DFT results

W6Cr7 (R-3m), -1.5% biaxial strain in the (0001) plane
functional: PBE
volume: 13.5 Å³/atom

ordered Ga0.5Al1.5O3 (R3)
functional: PET-MAD-S 1.6 (machine-learned potential)
volume: 8.8 Å³/atom

ordered Sn0.5Ge0.3Si0.2 (Cm), +0.5% biaxial strain in the (001) plane
functional: PBE
volume: 29.3 Å³/atom

InGa2Al3As6 (Cm)
functional: PET-MAD-S 1.6 (machine-learned potential)
volume: 23.7 Å³/atom